* indium(III) phosphide, S dopant on a P site neighboring a Mg dopant on an In site (SP–MgIn), charge 0, atom: Mg with 3 P at 2.50 Å and 1 S at 2.53 Å, part of the defect: r2SCAN ground-state Bader charge of Mg 1.56 e